Computed values

formula; symmetry; functional; result; measured
Y2MnRu3; P63/mmc; DFT-r2SCAN; "interband ε2 (3 eV) 19; interband ε2 (5 eV) 7.8"; -
C9H12OS5; P-1; r²SCAN+rVV10; "mean Bader basin volume (C) 8.8 Å³; mean Bader basin volume (H) 6.1 Å³; mean Bader basin volume (O) 13.4 Å³; mean Bader basin volume (S) 25.5 Å³"; -
Ga₂CuAgO₄; No. 187; r²SCAN with spin–orbit coupling; "valence spin splitting 0.00 meV; conduction spin splitting 0.00 meV"; -
PuNiCdO₆; No. 15; r²SCAN+U; "field gradient Vzz (Cd) 5.11 ×10²¹ V/m²; field gradient's asymmetry (Cd) 0.80; field gradient Vzz (Ni) -4.00 ×10²¹ V/m²; field gradient's asymmetry (Ni) 0.08; quadrupole coupling size (Ni) 15.7 MHz; highest NQR line (Ni) 7.83 MHz"; -
Ca2PaH8; Immm; DFT-r2SCAN; "sizes of spin moments (with spin-orbit coupling, Pa) 0.57 μB; net spin moment (with spin-orbit coupling) 0.91 μB per formula unit"; -
AuPd₆Nb; No. 123; DFT-r2SCAN; "unscreened plasma energy of free electrons 4.41 eV; least unscreened plasma energy over polarisations 3.25 eV; lowest plasmon 21.59 eV; plasmonic quality −ε1/ε2 at 633 nm 0.16; sunlight absorbed by an opaque piece 37 %; daylight through a 10 nm film 11 %"; -
SrCaTiNbO6; F-43m; r²SCAN+U; "field gradient Vzz (Sr) 0.00 ×10²¹ V/m²; field gradient Vzz (Ca) 0.00 ×10²¹ V/m²; field gradient Vzz (Ti) 0.00 ×10²¹ V/m²; field gradient Vzz (Nb) 0.00 ×10²¹ V/m²; field gradient Vzz (O) 0.73 ×10²¹ V/m²; field gradient's asymmetry (O) 0.19"; -
PdRhTa; No. 63; DFT-r2SCAN; "unscreened plasma energy of free electrons 3.40 eV; least unscreened plasma energy over polarisations 1.62 eV; lowest plasmon 11.80 eV; sunlight absorbed by an opaque piece 46 %; daylight through a 10 nm film 16 %; width of hyperbolic range 0.00 eV"; -
TaO₂Cl; No. 63; r²SCAN+rVV10; "field gradient Vzz (Ta) -49.4 ×10²¹ V/m²; field gradient's asymmetry (Ta) 0.69; quadrupole coupling size (Ta) 3786 MHz; highest NQR line (Ta) 770 MHz; field gradient Vzz (Cl) -12.1 ×10²¹ V/m²; field gradient's asymmetry (Cl) 0.60"; -
NiPd4Cu; P4/mmm; DFT-r2SCAN; "resistivity times mean free path along worst axis 11.8 ×10⁻¹⁶ Ω m²; spin polarisation of current 20 %"; -
ordered Zr₀.₅Ti₀.₅O₂; No. 88; r²SCAN shifted to the HSE06 gap; "refractive index at long wavelengths 2.23; electronic permittivity 4.97; refractive index at 589 nm 2.29; birefringence at long wavelengths 0.150; birefringence at 589 nm 0.166; Abbe number 31"; Zr0.5Ti0.5O2 (Pbcn): refractive index 2.2 (film, at 500 nm)
ordered PbZr₀.₈Ti₀.₂O₃; No. 8; DFT-r2SCAN; "electron mass (along c) 3.0 m_e; electron mass (along b) 3.0 m_e; electron mass (normal to the bc plane) 3.6 m_e"; -
SnLaSb₂; No. 20; r²SCAN+rVV10; volume 30 Å³ per atom; -
Sn₃AuP₂; No. 139; DFT-r2SCAN; "electrons per atom (filled shells, P 3p) 3.7; band centre from the Fermi level (filled shells, P 3p) -3.32 eV"; -
C₂₆H₁₉N₃O₆; No. 5; r²SCAN+rVV10; "bulk over shear modulus 3.05; longitudinal sound speed 3.64 km/s; transverse sound speed 1.74 km/s; mean sound speed 1.95 km/s; Debye temperature 271 K; minimum lattice thermal conductivity 0.86 W/(m K)"; -
ZrYSi; No. 129; DFT-r2SCAN; "colour CIELAB (L*) 75; colour CIELAB (a*) -4; colour CIELAB (b*) 1; colour CIELAB (C*) 4"; -